First-principles data

Within r2SCAN meta-GGA, a freestanding [100]-oriented nanowire, 0.83 nm in diameter, of Al1 Nb3 (#223) (wire stoichiometry Al4Nb12, 16 atoms in the 1D unit cell) (remark: magnetic here, unlike the bulk, perhaps spuriously) is found to have an average bond length change upon relaxation from the ideal cut of -3.3 % and a maximum transverse internuclear separation d_max in the wire of 6.6 Å.

Within r2SCAN meta-GGA, a freestanding [10-10]-oriented nanowire, 1.66 nm in diameter, of Mo1 P1 (#187) (wire stoichiometry Mo42P42, 84 atoms in the 1D unit cell) (remark: magnetic here, unlike the bulk, perhaps spuriously) is found to have an average bond length change upon relaxation from the ideal cut of -0.6 % and a maximum transverse internuclear separation d_max in the wire of 16.1 Å.

Within r2SCAN meta-GGA, a freestanding [0001]-oriented nanowire, 0.44 nm in diameter, of Al3 Pd2 (#164) (wire stoichiometry Al3Pd2, 5 atoms in the 1D unit cell) is found to have an average bond length change upon relaxation from the ideal cut of -3.3 % and a maximum transverse internuclear separation d_max in the wire of 2.6 Å.

A free-standing 0.6 nm diameter [100] nanowire of ScAl (Pm-3m) (5 atoms per repeat, as Al3Sc2) was studied in r2SCAN meta-GGA (remark: magnetic here, unlike the bulk, perhaps spuriously), where its average bond length change upon relaxation from the ideal cut equals -2.7 % and its maximum transverse internuclear separation d_max in the wire equals 5.0 Å.

A free-standing 1.14 nm diameter [110] nanowire of PtAl2 (Fm-3m) (25 atoms per repeat, as Al16Pt9) was studied in r2SCAN meta-GGA, where its average bond length change upon relaxation from the ideal cut equals -2.1 % and its maximum transverse internuclear separation d_max in the wire equals 11.7 Å.